First-principles data

r²SCAN predicts that AcBi (#225) (remark: metallic, and in good metals electrons carry most of the heat) has a Debye mean of the sound speeds of 1.98 km/s, a highest sound speed in any direction of 3.62 km/s, a lowest sound speed in any direction of 1.50 km/s, an acoustic impedance of a polycrystal of 27.6 MRayl and a least lattice thermal conductivity at 300 K by Cahill's model of 0.31 W/(m K). r2SCAN+rVV10 predicts that MgHgTe2 (I-42d) (temperature: 300) has a lattice thermal conductivity in its best direction at 300 K by the Boltzmann equation in r2SCAN of 0.73 W/(m K), a mean lattice thermal conductivity with one isotope of each element at 300 K by the Boltzmann equation in r2SCAN of 0.72 W/(m K), a share of the heat-carrying phonons' scattering that is by four-phonon collisions at 300 K by the Boltzmann equation in r2SCAN of 33.5 %, a free path beyond which half of the heat is carried at 300 K by the Boltzmann equation in r2SCAN of 32.7 nm, a lattice thermal conductivity along a at 300 K by the Boltzmann equation in r2SCAN of 0.71 W/(m K) and a lattice thermal conductivity along b at 300 K by the Boltzmann equation in r2SCAN of 0.71 W/(m K). PBEsol, with the gap widened to HSE06's predicts that LiSrP (#194) has an electronic permittivity with the gap widened to HSE06's of 7.1 and a static permittivity with the gap widened to HSE06's of 24.0. HSE06 gives ZrTi3Ge4O12 (I4mm) a computed band gap with spin-orbit coupling of 2.68 eV, a density of 4.54 g/cm³ and an energy above competing phases of 264 meV/atom. r²SCAN gives CdZnTeS (011̄8) (#160) a surface energy of 0.38 J/m2. HSEsol predicts that Ba₃SeO₆ (#12) has a volume of 15.2 Å³/atom. Boltzmann equation in r2SCAN, with Ga's mass set to 27 predicts that Gd3GaO6 (Cmc21) (temperature: 300, mass of: Ga, mass: 27.0) (remark: without scattering by spins) has a mean lattice thermal conductivity at 300 K by the Boltzmann equation in r2SCAN, with one element's mass changed of 5.08 W/(m K), a lattice thermal conductivity in its best direction at 300 K by the Boltzmann equation in r2SCAN, with one element's mass changed of 6.23 W/(m K), a lattice thermal conductivity in its worst direction at 300 K by the Boltzmann equation in r2SCAN, with one element's mass changed of 4.15 W/(m K), a ratio of the best direction's lattice thermal conductivity to the worst's at 300 K by the Boltzmann equation in r2SCAN, with one element's mass changed of 1.50, a mean lattice thermal conductivity with one isotope of each element at 300 K by the Boltzmann equation in r2SCAN, with one element's mass changed of 5.10 W/(m K) and a lattice thermal conductivity along a at 300 K by the Boltzmann equation in r2SCAN, with one element's mass changed of 4.85 W/(m K). r2SCAN+rVV10 gives Cs₂HgAsI₆ (211) (#225) (remark: perhaps lowered by a distortion) a surface energy of 0.19 J/m2. r2SCAN+U gives BaMn2Fe4O11 (P63/mmc) a net magnetic moment of 0.22 μB/atom. r²SCAN gives NbAs (#62) a phonon-limited resistivity at 300 K along the best direction in r2SCAN, with any correction for spin-orbit coupling of 47.13 μΩ cm. r2SCAN with the gap of HSE06, with independent particles gives Nd₂(SO₄)₃ (#15) a film's extinction coefficient k at 193 nm of 0.00 and a film's refractive index n at 193 nm of 1.85. a photodiode's simulation (drift-diffusion, with HSE06's gap and AMSET on r2SCAN's bands) gives TeS₂ (#166) a photodiode bandwidth of 8.65 GHz, a bandwidth-efficiency product of 8.65 GHz and a saturation current density of 9526.4 A/cm².